Calculated properties

| Crystal | Theory | Remark | Thermochemical reaction threshold ΔE(0 K) [eV] |
|---|---|---|---|
| gas-phase dissociative ionization e⁻ + Hf(OMe)4(CO) → Hf(OMe)4⁺ + CO + 2 e⁻ | PBE0-D3(BJ)//ωB97X-D3(BJ) | not checked against measurements | 9.05 |